{"formula": "Cu", "sg": "Fm-3m", "case": "H-P pair (interstitial H and P on Cu's site), 108-site supercell, 3.16 Å apart, sharing 3 host neighbours, H beside 6 Cu", "xc": "r²SCAN", "displacement of P off the lattice site [Å]": 0.06}
{"formula": "Al", "sg": "Fm-3m", "case": "O_i–P_Al defect pair, separated by 3.18 Å, 2 host atoms adjacent to both, 4 Al around O, 108-site supercell", "xc": "r²SCAN", "displacement of P off the lattice site [Å]": 0.33}